Computed values

Calculations on *MoF<sub>6</sub> → *MoF<sub>5</sub> + *F on Mo(321) predosed with aluminum to 5.4 atoms nm⁻² (1.11 nm² of surface per periodic cell) with harmonic transition-state theory on rev-vdW-DF2 (remark: this method missed its lab check on clean surfaces' barriers; may be too fast, as any rise to the separated fragments isn't counted) yield a log10(k<sub>1</sub>/s⁻¹), forward step, T = 200 °C of 12.7, a log10(k<sub>1</sub>/s⁻¹), forward step, T = 300 °C of 12.7, a log10(k<sub>1</sub>/s⁻¹), forward step, T = 400 °C of 12.7 and a log₁₀ of the surface reaction probability per collision from the gas phase at 300 °C of 0.0.